Simulation summary

Within PBE, NaLiNb2O6 in R3 (pressure: 3 GPa) is found to have a V/N of 11.4 Å^3/atom.
Within PBE, Si2CGe in R3m (+1% strain along the [0001] axis, no transverse cell relaxation) is found to have an average nearest-neighbor distance of 2.057 Å, a smallest first-neighbour distance of silicon of 1.927 Å and a maximum distance from Si to its first-shell neighbors of 2.070 Å.